Calculated properties

Within PBE, the (110) face of zinc-blende cadmium sulfide (8.2 Å slab) is found to have an E_vac − E_VBM of 6.0 eV. Experiment gives CdS (phase not stated) an ionisation energy of 6.7 eV (single crystal, (110) face, 1x1 surface).
The (100) face of GeSiO4 in Cmmm (9.2 Å slab) was studied in PBE+D3, where its E_vac − E_VBM equals 7.7 eV.
Within LDA, a nanosheet of ZrHf2S6 is found to have an E_vac − E_VBM of 6.5 eV.
Within r2SCAN, the (110) surface of KNaSe in F-43m (12.9 Å film) is found to have an E_vac − E_VBM of 4.1 eV.
Within PW91, a nanosheet of Ga6Te3SeS2 (remark: doubtful) is found to have an E_vac − E_VBM of 5.3 eV.
Within optB86b-vdW, a nanosheet of InGaSe2 in P63mc (2L) (remark: doubtful) is found to have an E_vac − E_VBM of 5.6 eV.
Within r2SCAN, the (11-20) surface of Ga3PAsSb in P3m1 (4.1 Å film) is found to have an E_vac − E_VBM of 5.4 eV.
The (010) face of Ga4As3Sb in Cm (10.2 Å slab) was studied in PBEsol, where its E_vac − E_VBM equals 5.0 eV.
A nanosheet of Cd2ZnCl6 in C2/m (1L) was studied in PBEsol+D3(BJ), where its E_vac − E_VBM equals 7.9 eV.
The (11-20) face of Ga2PAs in P3m1 (5.9 Å slab) was studied in PBEsol, where its E_vac − E_VBM equals 5.5 eV.
The (001) face of pseudobrookite magnesium dititanate (10.0 Å slab) was studied in PBEsol, where its E_vac − E_VBM equals 6.1 eV.
Within PBEsol, the (11-20) face of Pb2SSe in R-3m (4.2 Å slab) is found to have an E_vac − E_VBM of 4.8 eV.